At the DD-PBE0 on HSE06 geometries level, Sc on the Al site adjacent to an Al vacancy defect in aluminum nitride (AlN) (charge 0, spin 3/2, about Cs symmetry, nucleus: Al with 4 N at 1.87 to 1.89 Å, 1.87 Å from the atom with the most spin, mean of 2 alike, the lower in isotropic coupling's size of 2 such) shows a ²⁷Al quadrupolar coupling constant of -2.54 MHz and a net spin within the atom's Voronoi cell of 0.000 electrons.